Computed values

orthorhombic HfSiZr (space group Fmmm); DFT (r2SCAN); ε′(633 nm) 4.0; ε″(633 nm) 19
rhombohedral EuInNi<sub>5</sub> (space group R-3m); DFT (r2SCAN); ε′(633 nm) -8.2; ε″(633 nm) 21
tetragonal AgCa<sub>5</sub>Sn<sub>4</sub> (space group P4/mmm); DFT (r2SCAN); ε′(633 nm) -8.2; ε″(633 nm) 9.0
AgAu3Zn2 (space group Cmmm); DFT (r2SCAN); ε′(633 nm) -18; ε″(633 nm) 7.4
orthorhombic LaRh (space group Cmcm); DFT (r2SCAN); ε′(633 nm) 1.7; ε″(633 nm) 27
orthorhombic Cu<sub>5</sub>HfZn<sub>7</sub> (space group Imm2); DFT (r2SCAN); ε′(633 nm) -15; ε″(633 nm) 15
MgMn3Fe3P4 (space group P-6m2); DFT (r2SCAN); ε′(633 nm) 8.6; ε″(633 nm) 18
tetragonal ordered Mg<sub>0.625</sub>Zn<sub>0.375</sub> (space group I4/mmm); DFT (r2SCAN); ε′(633 nm) -35; ε″(633 nm) 17
monoclinic C<sub>3</sub>Mo<sub>2</sub>Pr<sub>2</sub> (space group P2<sub>1</sub>/c); DFT (r2SCAN); ε′(633 nm) 3.8; ε″(633 nm) 17
tetragonal Ag<sub>2</sub>PtZn<sub>5</sub> (space group I4/mmm); DFT (r2SCAN); ε′(633 nm) -12; ε″(633 nm) 12
hexagonal AsGe<sub>2</sub>Pd<sub>6</sub> (space group P-62m); DFT (r2SCAN); ε′(633 nm) -2.2; ε″(633 nm) 27
hexagonal Fe<sub>12</sub>P<sub>7</sub>Zr<sub>2</sub> (space group P-6); DFT (r2SCAN); ε′(633 nm) 7.8; ε″(633 nm) 25